Computed values

formula; space group; system; theory; remark; ionization potential (IP) [eV]
CuAu-ordered GaSb0.5As0.5; P-4m2, #115; (001) surface plane, a half-occupied layer of Ga termination above Sb, from the bulk band edges; HSE06; -; 4.57
Nd4PdO7; P-1; (3-10) surface, ending in O over Nd3O5 (out of Nd6Pd2O10), Nd and O, from the bulk band edges; r²SCAN; 4f levels left out; 4.48
monoclinic TaVO5; P21/c, #14; (100) surface plane, O termination above V and 2 O, from the bulk band edges; HSE06; -; 9.55
BaSn2O2(OH)2; P21/m; (100) surface, ending in O over H, from the bulk band edges; r²SCAN+rVV10; -; 5.41
monoclinic ordered AgAlSe0.5S1.5; C2, #5; (20-1) surface plane, Ag termination above S, from the bulk band edges; HSE06; -; 6.45
cubic Ge3Sb4O12; I-43d, #220; (100) surface plane, a half-occupied layer of Ge termination above 2 O, from the bulk band edges; HSE06; -; 7.14
rhombohedral barium titanate; R3m, #160; (11-20) surface plane, a half-occupied layer of O termination above BaTiO, from the bulk band edges; r²SCAN; -; 6.22
orthorhombic MgAlON; Pca21, #29; (110) surface plane, MgO termination above AlN, from the bulk band edges; r²SCAN; -; 5.11